First-principles data

## non-crystalline In-Zn oxide of metal composition In:Zn = 5:1, O atom (bonded to 3 In and 1 Zn; 3.53 Å from the defect) at an O vacancy holding two H (charge 0; as two H on metals; the missing O was bonded to 4 In and 1 Zn; nearest metals Zn at 1.7 Å, In at 2.4 Å, In at 2.6 Å, In at 2.7 Å and In at 2.7 Å)
HSE06 on r²SCAN geometries results
remark: such values missed their lab check; a learned potential made the glass
¹⁷O quadrupole coupling constant (C_Q): -1.57 MHz

## amorphous Ga-Zn oxide (Ga:Zn = 1:2), O atom (bonded to 1 Ga and 3 Zn; 2.88 Å from the defect) at an O vacancy holding one H (charge +1; as H on metal; the missing O was bonded to 2 Ga and 1 Zn; nearest metals Ga at 1.8 Å, Zn at 1.9 Å, Zn at 2.5 Å, Ga at 3.2 Å and Zn at 3.6 Å)
DFT (r2SCAN) results
remark: not checked against measurements; a learned potential made the glass; includes a lasting rearrangement of the glass; without the cell's charged background, about 0.2 eV higher per unit of positive charge; with the core hole its sign may differ
O 1s BE shift (initial state only) vs. mean O BE of the defect-free film: 0.02 eV
O 1s binding energy shift in the initial-state approximation, relative to the same atom without the defect: 0.10 eV

## polar orthorhombic ZrO₂ whose cation sites are 6.25% Gd and 6.25% Sc, with 3.12% of the O sites vacant to compensate, stress-free, one quasi-random Zr28Gd2Sc2O62 cell
hybrid DFT (HSE06) results
remark: not checked against measurements; a more distorted form of the stress-free polar phase is lower
a lattice parameter: 5.269 Å
lattice parameter b: 5.076 Å
c-axis length: 5.125 Å

## junction of amorphous HfO₂ and amorphous SiO₂ between TiN(001) slabs with its oxygen content raised by 1.7 atoms per square nanometer, O atom (bonded to 2 Si at 1.62 Å with an angle of 128°; 4.3 Å into the amorphous SiO2 from the electrode's outer plane) in a stack
LAK ΔSCF on r²SCAN geometries results
remark: atoms' shifts narrowly missed their lab check; one small model of the interface; the oxide's binding energies are probably too high
Fermi-level-referenced O 1s binding energy (calibrated with one measured line): 532.66 eV

## the aqueous cleavage of the As-O bond of As(OH)2-OAs(OH)2 (a cluster model of the native oxide of a III-V compound of As) by water, 3 further explicit waters, in pure water, associative path
ωB97M-V/SMD//B3LYP-D4 results
remark: this method missed its lab check; in ωB97M-V/SMD it lies below a neighboring minimum, so is no barrier from that side
Gibbs free energy of the first transition state (As-O bond formation) relative to the separated reactants at 25 °C: 81.1 kJ/mol

## methylated amorphous SiO2 (a model of SiOCH), with 2.8 Si-CH3 and 1.4 OH per nm², reaction PhCOOH → C7H5O2* + H* (by O-H scission, opening one of the surface's Si-O bonds; PhCOOH = benzoic acid), 1.45 nm² cell
r²SCAN+rVV10 results
remark: this method missed its lab check on barriers; one patch of a glass that a learned potential made; the slab may have a lower form
ΔE‡ (from the adsorbed state): 1.66 eV
apparent activation energy relative to the separated reactants: 0.76 eV

## amorphous phase of In-Ga-Zn-O with 1:3:2 cation stoichiometry, O atom (bonded to 1 In and 2 Ga; 3.88 Å from the defect) at an O vacancy (charge +2; the missing O was bonded to 1 In, 1 Ga and 1 Zn; nearest metals Zn at 1.7 Å, Ga at 2.0 Å, In at 2.3 Å, Ga at 2.6 Å and Ga at 2.8 Å)
LAK on r²SCAN geometries results
remark: such values missed their lab check; a learned potential made the glass
¹⁷O quadrupole coupling constant (C_Q): 4.71 MHz

## sinoite (N₂OSi₂), (V_Si–V_O) defect complex, charge 0, spin 1, about C1 symmetry, nucleus: N with 2 Si at 1.69 Å, with the most spin
PBEsol on HSE06 geometries results
remark: the ground state is unsure
¹⁴N isotropic hyperfine coupling constant: 18.3 MHz
¹⁴N anisotropic hyperfine constant b (A∥ = a + 2b): 15.2 MHz
quadrupolar coupling constant CQ for nitrogen-14: 4.25 MHz
local spin population from Voronoi analysis: 0.659 electrons

## h-BN (space group P6₃/mmc, #194), Ba_B
r²SCAN+rVV10 with HSE06 band edges results
remark: this method missed its lab check
highest thermodynamically stable charge state: 1 e
lower end of the stable charge-state range: -1 e

## reaction Al(N(CH3)2)3* → Al(N(CH3)2)2* + N(CH3)2* on Al/Rh-terminated RhAl(110) precovered with 12.4 F per nm², 1.77 nm² cell
harmonic transition-state theory on r²SCAN+rVV10//rev-vdW-DF2 results
remark: the same calculation in rev-vdW-DF2 missed its lab check on clean surfaces' barriers; the surface itself rearranges; the layer rearranges into a higher form than its reference, and a lower one may exist; an adsorbed state may be short-lived; the layer has a lower arrangement that the search missed; the layer rearranges into a lower form than its reference; may include a further rebuilding of the surface; may be too fast, as any rise to the separated fragments isn't counted
base-10 logarithm of the forward reaction rate constant in s⁻¹ at 200 °C: 8.6
base-10 logarithm of the forward reaction rate constant in s⁻¹ at 300 °C: 9.2
base-10 logarithm of the forward reaction rate constant in s⁻¹ at 400 °C: 9.7

## amorphous phase of In-Ga-Zn-O with 1:1:4 cation stoichiometry, Zn atom (bonded to 4 O; 3.97 Å from the defect) at interstitial H (charge +1; as a hydroxyl; nearest metals Zn at 2.3 Å, Zn at 2.4 Å, Zn at 2.5 Å, Zn at 2.6 Å and In at 2.7 Å)
DFT (r2SCAN) results
remark: not checked against measurements; a learned potential made the glass; without the cell's charged background, about 0.2 eV higher per unit of positive charge; with the core hole its sign may differ
Zn 1s BE shift (initial state only) vs. mean Zn BE of the defect-free film: 0.08 eV
Zn 1s binding energy shift in the initial-state approximation, relative to the same atom without the defect: -0.01 eV

## non-crystalline InGaZnO₄, Ga atom (bonded to 4 O at 1.83 to 1.89 Å), defect-free, quenched sample 6
r²SCAN with semicore states results
remark: such values missed their lab check; a learned potential made the glass
⁷¹Ga quadrupolar coupling constant C_Q: 17.4 MHz